DFT results

Zn16Hf7TiO32 (#12) | r2SCANh | density 6.77 g/cm³ | energy above competing phases 70 meV/atom